## ZnMg2N2 [No. 139], under an applied pressure of 8 GPa
hybrid DFT (HSE06) results
calculated band gap: 1.15 eV

## Zn3V [No. 221]
DFT (PBEsol) results
resistivity at 300 K: 11.2 μΩ cm

## BiYK2S4 [No. 10]
DFT (r2SCAN) results
mean electronic relative permittivity: 5.472
long-wavelength refractive index (mean over directions): 2.339

## WZrK2O6 [No. 225]
DFT (PBEsol) results
lowest optical phonon at the zone centre (negative if imaginary): 114.4 cm⁻¹
mean electronic relative permittivity: 5.549
mean lattice thermal conductivity at 300 K: 8.787 W/(m K)
mean lattice thermal conductivity at 300 K with a single isotope of each element: 8.872 W/(m K)
long-wavelength refractive index (mean over directions): 2.356
birefringence (extraordinary less ordinary index): 0.000

## PtCl3I [C2/m], +2.4% biaxial strain in the (001) plane
PET-MAD-S 1.6+D3(BJ) (machine-learned potential) results
volume: 25.2 Å³ per atom

## PtTe [R-3m], -0.8% biaxial strain in the (0001) plane
HSE06+D3(BJ) results
lowest optical phonon at the zone centre (negative if imaginary): 100.3 cm⁻¹

## K2CdZrO4 [I-4]
MACE-MPA-0 (machine-learned potential) results
remark: doubtful: it relaxed to a cell whose proportions differ from the given one's by over 8%
volume: 19.9 Å³ per atom

## HgGaAlSeTe3 [P1]
DFT (r2SCAN) results
remark: without LO-TO splitting
top optical phonon: 342 cm⁻¹

## LaScAl2 [Fm-3m], on the lattice of LaScZn2
DFT (PBEsol) results
density of states within about 0.2 eV of the Fermi level: 0.401 states/eV per atom
mean Fermi velocity: 4.285 10⁵ m/s
Drude plasma energy (mean over directions): 3.484 eV
resistivity times mean free path, ρλ (mean over directions): 22.58 10⁻¹⁶ Ω m²

## B19 AuTi martensite, -2% (100) biaxial strain
PET-OMat-S (machine-learned potential) results
lowest optical phonon at the zone centre (negative if imaginary): 70.52 cm⁻¹

## IrLiTe2 [No. 166]
DFT (PBEsol) results
volume: 22.6 Å³ per atom

## Ta10SiGe [No. 12]
DFT (r2SCAN) results
volume: 17.3 Å³ per atom

## MgPbSSe [R3m]
PET-OMAD-S (machine-learned potential) results
shear modulus (Hill average): 31.12 GPa
Young's modulus (Hill average): 79.34 GPa
elastic constant C11: 93.15 GPa
elastic constant C12: 36.69 GPa
elastic constant C13: 42.31 GPa
elastic constant C33: 100.3 GPa

## Ag2NaRbSe2 [No. 164]
M05-2X results
calculated band gap: 3.50 eV

## TaRbF6 [No. 225], -1% uniaxial deformation along [001]
PET-OMat-S (machine-learned potential) results
volume: 26.6 Å³ per atom

## 3R-MoSe2, +1.5% uniaxial deformation along [11-20]
PET-OMAD-S+D3(BJ) (machine-learned potential) results
energy relative to the unstrained cell: 2.035 meV/atom
uniaxial stress, positive in tension: 2.386 GPa